| crystal | system | method | remark | shortest O–Ru distance between the molecule and the surface (O in the molecule, Ru in the surface) [Å] | shortest H–O distance between the molecule and the surface (H in the molecule, O in the surface) [Å] | q_Bader of the adsorbed molecule [e] |
|---|---|---|---|---|---|---|
| Ru (0001), bare | H2O adsorbed on a full inhibitor layer of butanoic acid (bound by nPrCOOH → C4H7O2* + ½ H2; 6.3 per nm²), surface cell area 1.57 nm² | r2SCAN+rVV10 | includes a rearrangement of the surface | 2.14 | 1.63 | 0.07 |